DFT results

formula  space group  case  functional  result
GaIn₂Pt₄Zn  No. 42  -  r2SCAN+D3(BJ)  theoretical band gap 0.00 eV
Co₂Rh₃Ru₃  No. 25  -  MACE-MPA-0 (machine-learned potential)  shear modulus (Hill average) 138.5 GPa; Young's modulus (Hill average) 353.7 GPa; highest zone-centre vibration of the computed cell 238.4 cm⁻¹; energy of mixing from Ru3Rh5 and Ru3Co5 in the Pmm2 structure 22.96 meV/atom; Poisson's ratio (Hill average) 0.277; longitudinal speed of sound in a polycrystal 6.279 km/s
AgAuNi₂Sn₄  No. 12  -  hybrid DFT (HSE06)  volume 19.6 Å³/atom
Pt₃Si₂Sr  No. 194  neutral vacant Sr site (VSr), 36-site supercell, all Δμ = 0 relative to the elemental phases  MACE-MPA-0 (machine-learned potential)  formation energy 3.28 eV
GeSi  No. 187  -  DFT (LDA)  volume 20.6 Å³/atom
Hf₁₃Re₂Te₁₀  No. 79  dopants on mutually distant sites  TM  density of states within about 0.4 eV of the Fermi level 0.444 states/eV per atom
Ba2La4As3N2  I4/mmm  -  DFT (r2SCAN)  lattice constant a 4.917 Å; lattice constant c 25.84 Å
AuC₂K  No. 12  -  MACE-MPA-0 (machine-learned potential)  volume 24.4 Å³/atom
Hf5TiC3N3  P3m1  O substituting for N (site 2 of 3), 1 in 9  HISS  density of states within about 0.4 eV of the Fermi level 0.195 states/eV per atom
CuSe₈Ti₄  No. 119  -  LAK  density of states within about 0.4 eV of the Fermi level 0.519 states/eV per atom
β-silyl rubidium  -  neutral vacant H site (VH) (site 1 of 2), 30-atom host supercell  DFT (r2SCAN)  mean outward shift of the defect site's first shell of neighbours -0.071 Å; largest shift of a host atom 0.096 Å
Sc₈SeSi₃Te₄  No. 166  Bi incorporated on the Sc sublattice (BiSc) (next to 3 Si and 3 Te), 1 in every 16 substituted  DFT (r2SCAN)  density of states within about 0.4 eV of the Fermi level 0.332 states/eV per atom